Within r²SCAN, Au$_5$NiP in No. 123 is found to have a calculated density of 15.04 g/cm^3, an avg. NN distance r$_{NN}$ of 2.670 angstrom, a lattice parameter along the a axis of 4.071 angstrom, a c-axis length of 7.161 angstrom and a P-site bond length averaged over the 8 nearest neighbours of 2.613 angstrom.
Within r2SCAN+D3(BJ), PtSSe in No. 160 (R3m chemical order, 12% hetero-pairs) is found to have a calculated density of 8.272 g/cm^3, an avg. NN distance r$_{NN}$ of 2.442 angstrom, a lattice parameter along the a axis of 3.621 angstrom and a c-axis length of 64.95 angstrom.
MgTiPd$_2$ in No. 65 was studied in r²SCAN, where its calculated density equals 7.469 g/cm^3, its avg. NN distance r$_{NN}$ equals 2.711 angstrom, its lattice parameter along the a axis equals 6.602 angstrom, its b-axis lattice constant equals 12.91 angstrom, its c-axis length equals 2.975 angstrom and its Ti-site bond length averaged over the 14 nearest neighbours equals 2.905 angstrom.
Within GGA-PBEsol, CsNa5As2 in Immm is found to have a calculated density of 2.555 g/cm^3, an avg. NN distance r$_{NN}$ of 3.025 angstrom, a lattice parameter along the a axis of 5.001 angstrom, a b-axis lattice constant of 8.877 angstrom, a c-axis length of 11.64 angstrom and a Cs-site bond length averaged over the 8 nearest neighbours of 3.898 angstrom.
GeSnSSe in No. 25 was studied in r2SCAN+rVV10, where its calculated density equals 5.398 g/cm^3, its avg. NN distance r$_{NN}$ equals 2.535 angstrom, its lattice parameter along the a axis equals 4.043 angstrom, its b-axis lattice constant equals 4.063 angstrom, its c-axis length equals 11.32 angstrom and its Ge-site bond length averaged over the 5 nearest neighbours equals 2.774 angstrom.
K2LiMoO3F3 in R3 was studied in HSE, where its calculated density equals 3.080 g/cm^3, its avg. NN distance r$_{NN}$ equals 2.054 angstrom, its lattice parameter along the a axis equals 5.592 angstrom, its c-axis length equals 17.08 angstrom and its K-site bond length averaged over the 6 nearest neighbours equals 2.676 angstrom.
Ag$_2$MgSiO$_4$ in No. 82 was studied in r²SCAN, where its calculated density equals 5.326 g/cm^3, its avg. NN distance r$_{NN}$ equals 1.863 angstrom, its lattice parameter along the a axis equals 4.960 angstrom, its c-axis length equals 8.417 angstrom and its Mg-site bond length averaged over the 4 nearest neighbours equals 1.938 angstrom.
Nb$_2$Ag in No. 65 was studied in GGA-PBEsol, where its calculated density equals 9.448 g/cm^3, its avg. NN distance r$_{NN}$ equals 2.739 angstrom, its lattice parameter along the a axis equals 4.388 angstrom, its b-axis lattice constant equals 10.37 angstrom, its c-axis length equals 4.537 angstrom and its Nb-site bond length averaged over the 12 nearest neighbours equals 2.933 angstrom.